MACE-MPA-0 (machine-learned potential) gives YAlN2 (space group P4/nmm) a lowest optical phonon at the zone centre (negative if imaginary) of -320.8 cm⁻¹.